At the PBEsol ΔSCF on r²SCAN+rVV10 geometries level, a surface Ti atom (bonded to 5 N, and to F of the adsorbate; 0.1 Å below the adsorbate-free surface's top heavy atom; one of 4 alike) beside intact adsorbed TaF5 on bare TiN(100) (coverage 0.86 per nm²) (remark: its lab check passed, but had no case like this) shows a titanium 2p3/2 core-electron binding energy shift (ΔCEBE) from the same level in the substrate of 0.09 eV.

At the PBEsol ΔSCF on r²SCAN+rVV10 geometries level, a surface Ti atom (bonded to 5 O, and to O of the adsorbate; 1.6 Å below the adsorbate-free surface's top heavy atom) beside the adsorbed product of the step O-Ti(NMe2)3* + O3 → O-Ti(NMe2)2(NMeCH2-OOOH)* (earlier: Ti(NMe2)4 binds at O-H and loses NMe2 as HNMe2) on TiO2(001) (anatase, hydroxylated, terminal OH at 4.7 nm⁻²) (coverage 0.78 per nm²) (remark: its lab check passed, but had no case like this; the real surface's full reconstruction is left out; the product may have lower forms; less sure, as electrons probably drifted into a level that the hole pulls down; less sure for a transition metal in a compound) shows a titanium 2p3/2 core-electron binding energy shift (ΔCEBE) from the same level in the substrate of 0.04 eV.